Q: What does rev-vdW-DF2 give for Al(CH3)2 adsorbed on Al-terminated RuAl(100) precovered with 2.5 acac per nm² (1.61 nm² cell, acac: acetylacetonate)?
A: The d(Al_ads–Ru_surf), shortest is 2.58 Å, the shortest adsorbate-surface Al-Al bond length is 2.58 Å, the d(C_ads–Al_surf), shortest is 2.28 Å, the maximum Al-C bond length within the adsorbate is 2.12 Å and the maximum C-H bond length within the adsorbate is 1.11 Å.